compound  system  theory  remark  stable charge with the Fermi level at the VBM of 4H-SiC [e]  stable charge with the Fermi level at the CBM of 4H-SiC [e]
carbon in place of silicon close to where SiO2 meets the polar surfaces of the 4H polytype of SiC  0.8 Å deep in 4H-SiC, interface 1, Si-face (0001) 4H-SiC/SiO2  TASK  one site in one model; shallow levels aren't counted; includes a wider rearrangement of the stack  2  -2